DFT results

When the protolytic elimination of CH3CHCH2 from Co(CH2CHCH2)(CO)3 + H2O2 to form Co(OOH)(CO)3 in the gas phase is calculated with PW6B95-D3(BJ)//ωB97X-D3(BJ) (remark: the same calculation in ωB97M-V missed its lab check on activation energies), the activation enthalpy at 298 K (from separated reactants, triplet path) is 91.6 kJ/mol. We ran DFT-r2SCAN on GaAs (space group F-43m) doped with 3.4×10²⁰ cm⁻³ Hg occupying 1.56% of the Ga sublattice (periodic charge-neutral doping, pristine r2SCAN lattice constants, SOC not included) (remark: not checked against measurements) and found that its Fermi level below the valence band edge (undoped host with as many holes in rigid bands) is 0.143 eV and its density of states at the Fermi level (undoped host with as many holes in rigid bands) is 3.7e+21 per eV per cm³.